Sr on Al's site in GaAl7N8 in Cm (an ordered alloy, on the 2a site with 4 N neighbours at a mean 1.90 Å) was studied in DFT-r2SCAN, where its Bader charge of the Sr atom in charge state -1 equals 1.39 e.

Within DFT-r2SCAN, a Sr-for-Ga substitution (SrGa) in CuAu-ordered Ga0.5Al0.5As in P-4m2, tetragonal (an ordered alloy) is found to have a Bader charge of the Sr atom in charge state -1 of 1.40 e.